Simulation summary

When Ba₂ZnGaAsO₃(001) surface (space group P4/nmm) is calculated with r2SCAN+rVV10, the semilocal ionisation energy is 1.85 eV and the semilocal electron affinity is 1.56 eV.
When Cd₃Zn(SH)SeS₂Cl(001) surface (space group P2₁/m) is calculated with r2SCAN+rVV10 (remark: about 1.1 eV more on a face of like energy), the semilocal ionisation energy is 5.86 eV and the semilocal electron affinity is 4.06 eV.
When the (010) surface of Ba2(PO4)I (space group Pbcm) is calculated with r2SCAN+rVV10, the semilocal ionisation energy is 6.21 eV and the semilocal electron affinity is 1.53 eV.
We ran DFT (r2SCAN) on the (133̄) surface of B₂Se₃ (diboron triselenide) (space group Cc) and found that its semilocal ionisation energy is 5.31 eV and its semilocal electron affinity is 3.78 eV.